First-principles data

The (110) surface of Ba3Ga2 (space group C2/c) (6.1 Å film) was studied in optPBE-vdW, where its D(E) averaged from about 0.2 eV below to about 0.2 eV above EF equals 1.062 states/eV per atom.
Within AM05, a (100)-oriented MgNiO3 surface (space group Pnma) (7.7 Å film) is found to have a D(E) averaged from about 0.2 eV below to about 0.2 eV above EF of 0.555 states/eV per atom.
MoNb3Ru2 (space group Cmmm) was studied in r2SCAN-L, where its D(E) averaged from about 0.2 eV below to about 0.2 eV above EF equals 0.754 states/eV per atom.
Ba6Pd2Zn (space group P-31m) was studied in HISS, where its D(E) averaged from about 0.2 eV below to about 0.2 eV above EF equals 0.482 states/eV per atom.
The (110) surface of Ca2RuRhO6 (space group C2/m) (11.9 Å film) was studied in r²SCAN (remark: doubtful), where its D(E) averaged from about 0.2 eV below to about 0.2 eV above EF equals 0.328 states/eV per atom and its maximum site-projected spin moment equals 1.277 Bohr magnetons.
Within r2SCAN+SOC, the (100) surface of TiRu4Ge3 (space group I4/mmm) (8.5 Å film) (remark: doubtful) is found to have a D(E) averaged from about 0.2 eV below to about 0.2 eV above EF of 0.548 states/eV per atom.
Within HISS, a (10-11)-oriented Co6Nb4Ta3 surface (space group R-3m) (8.4 Å film) is found to have a D(E) averaged from about 0.2 eV below to about 0.2 eV above EF of 0.702 states/eV per atom.
a (010)-oriented C5Mo2Si3 surface (space group Imm2) (7.6 Å film) was studied in r2SCAN+SOC, where its D(E) averaged from about 0.2 eV below to about 0.2 eV above EF equals 0.276 states/eV per atom.